First-principles data

DFT-LDA predicts that monoclinic Sn₂H₂Cl₄ in P2₁/c, No. 14 (external pressure of 2 GPa) (remark: doubtful) has an effective mass of electrons of 1.21 m_0.
DFT (PBEsol) predicts that rhombohedral Li₂Lu₂Pd₂SnSi in R3m, No. 160 has an effective mass of electrons of 0.45 m_0.
r2SCAN+D3(BJ) gives monoclinic C₂HgN₂Se₂ in P2₁/c, No. 14 (-3% strain along the [010] axis, no transverse cell relaxation) an effective mass of electrons of 0.97 m_0.
mBJ predicts that paraelectric BaAl₂O₄ ((0001)-plane biaxial strain: +2.4%, cell clamped out of plane) has an effective mass of electrons of 0.51 m_0.
r2SCAN meta-GGA predicts that orthorhombic PbBF₅ in Pmn2₁, No. 31 (remark: doubtful) has an effective mass of electrons of 1.74 m_0.
DFT (PBEsol) predicts that tetragonal CuPO₃ in P4₂/mnm, No. 136 has an effective mass of electrons of 0.51 m_0.
r2SCAN meta-GGA gives MgPb3SnS5 in R3m an effective mass of electrons of 0.28 m_0.
r2SCAN+D3(BJ) predicts that monoclinic C₆H₁₈SSi₂ in C2/c, No. 15 (external pressure of 4 GPa) has an effective mass of electrons of 0.72 m_0.